First-principles data

Q: What does LAK give for CaPbZrHfO6 (R3m) (remark: doubtful: it includes the strain energy of another functional's geometry)?
A: The formation energy referenced to the R3m phases of Pb2ZrHfO6 and Ca2ZrHfO6 is 4.472 meV/atom.